Computed values

[OFR2] Hg3ZnS2Te2 (Amm2, orthorhombic): volume = 28.3 Å³/atom
[vdW-DF-cx] TlSiTe3 (P-31m, trigonal): volume = 30.9 Å³/atom
[DFT (PBEsol)] SrIn2Se4 (I422, tetragonal) (remark: without LO-TO splitting): highest zone-center phonon frequency = 239 cm-1
[hybrid DFT (HSE06)] RuPtO4 (Cmmm), +1.2% biaxial strain in the (001) plane: volume = 10.6 Å³/atom
[DFT (PBEsol)] K3Bi3TeS2Se3 (Cm, monoclinic): volume = 29.7 Å³/atom
[PET-MAD-S 1.6 (machine-learned potential)] Ga3NPSb (P3m1, trigonal): bulk modulus = 76 GPa
[DFT (LDA)] MoGaSb (I4mm, tetragonal): volume = 16.6 Å³/atom
[hybrid DFT (HSE06)] PdAuSn2 (P-3m1, trigonal) (remark: doubtful: it includes the strain energy of another functional's geometry): formation energy = -0.40 eV/atom
[PET-OMAD-S (machine-learned potential)] hexagonal nickel(II) telluride: elastic constant C44 = 35.59 GPa, Poisson's ratio (Hill average) = 0.348, longitudinal speed of sound in a polycrystal = 4.251 km/s, transverse speed of sound in a polycrystal = 2.052 km/s, elastic Debye temperature = 262.5 K
[rev-vdW-DF2] rock salt calcium oxide (Fm-3m, cubic), under uniaxial strain of +0.8% in the [110] direction: energy relative to the unstrained cell = 0.524 meV/atom, uniaxial stress, positive in tension = 1.496 GPa
[DFT (r2SCAN)] Zr3NbN2 (Amm2, orthorhombic): density = 7.076 g/cm³, mean distance to the nearest neighbour = 2.210 Å, lattice constant a = 3.254 Å, lattice constant b = 7.657 Å, lattice constant c = 7.432 Å, mean distance from the Nb site to its 3 nearest neighbours = 2.183 Å
[DFT (PBEsol)] SiGe9 (Cm, monoclinic): bulk modulus = 70 GPa
[r²SCAN+SOC] SrAg2AlGe (Imm2, orthorhombic): density of states within about 0.2 eV of the Fermi level = 0.377 states/eV per atom
[DFT (r2SCAN)] HgBe3S3Se (R3m), +1% uniaxial strain along [11-20]: lattice constant a = 3.642 Å, lattice constant c = 36.74 Å, density = 4.722 g/cm³, mean distance to the nearest neighbour = 2.147 Å, shortest distance from S to its first shell of neighbours = 2.058 Å, longest distance from S to its first shell of neighbours = 2.222 Å
[mBEEF] GaAlPBi (P-4m2, tetragonal): volume = 25.7 Å³/atom
[OFR2] NaPVO4 (I-4, tetragonal) (remark: doubtful: it includes the strain energy of another functional's geometry): formation energy = -1.98 eV/atom
[DFT (PBEsol)] YAgAu2 (I4/mmm): Poisson's ratio (Hill average) = 0.427
[DFT (PBEsol)] InTaO4 (C2/m): static dielectric constant = 14.9
[HSE06+D3] C2INO (P-1, triclinic), under 4 GPa pressure: volume = 16.9 Å³/atom
[r²SCAN+D3(BJ)] YLuTa2O8 (C2): static dielectric constant = 18.6
[DFT (r2SCAN)] Zr2Sn (I4/mcm, tetragonal): resistivity times mean free path, ρλ (along c) = 14.66 10⁻¹⁶ Ω m²
[hybrid DFT (HSE06)] MnFeInGa (Pmmm), -3% biaxial strain in the (010) plane, other dimensions held: lowest optical phonon at the zone centre (negative if imaginary) = 101.8 cm⁻¹
[HSE06+BSE] RbKLi2Se2 (P4mm), +3% biaxial strain in the (110) plane: refractive index at 589 nm with excitons = 2.362
[r²SCAN+D3(BJ)] MgHg3S4 (P3m1, trigonal), [1-100]–[0001] shear strain: +2.25%: energy relative to the unstrained cell = 0.499 meV/atom, shear stress = 0.287 GPa